DFT results

According to r2SCAN, substitutional Mo on Si sites at the MoSi2(110)/TaN(0001) interface (tetragonal MoSi2, N-terminated WC-type TaN) (substituting on the most compressed Si site, one antisite atom per 0.71 nm², matched at 4:9 surface cells, rotated by 0.1°, TaN strained by 2.8% and 2.5%) (remark: not checked against measurements; an idealized interface, with no sites tried inside the TaN) has a segregation energy from substitutional solution in the MoSi2 bulk (negative when the solute is bound) of -3.30 eV.
According to r2SCAN, As substituting for Si at the (211) twin boundary in C11b MoSi2 (substituting for Si 1.2 Å from the boundary plane, one solute atom per 0.85 nm²) (remark: not checked against measurements) has a segregation energy from substitutional solution in the MoSi2 bulk (negative when the solute is bound) of -0.38 eV.
At the r2SCAN level, B substituting for Si at the coincidence interface of tetragonal MoSi2(110) with β-Si3N4(0001) (substituting for Si 1.3 Å from the interface plane, one solute atom per 0.53 nm², matched at 3:1 surface cells, rotated by 29.9°, Si3N4 strained by 3.1% and 2.8%) (remark: not checked against measurements; an idealized interface, with no sites tried inside the Si3N4; the solute relaxes over 1 Å off that site) shows a segregation energy from substitutional solution in the MoSi2 bulk (negative when the solute is bound) of -0.32 eV.
According to r2SCAN, Si substituting for Mo at the coincidence interface of tetragonal MoSi2(110) with bcc Ta(110) (1 antisite/1.06 nm², supercell matching 3:7 surface cells, rotation θ = 24.7°, ε(Ta) = 1.4%, -3.1%) (remark: not checked against measurements; an idealized interface, with no sites tried inside the Ta) has a segregation energy at the most stable site, relative to a substitutional site in bulk MoSi2 (negative = favorable segregation) of -3.46 eV.
At the r2SCAN level, Al_Si substitutional defect at the coincidence-site interface of tetragonal-phase MoSi2(110) and Ti-terminated TiN(111) (area per solute 0.71 nm², supercell with 4:9 surface cells, rotation angle 0.1°, in-plane strains in TiN of 0.9% and 0.6%) (remark: not checked against measurements; an idealized interface, with no sites tried inside the TiN) shows a segregation energy at the most stable site, relative to a substitutional site in bulk MoSi2 (negative = favorable segregation) of -0.02 eV.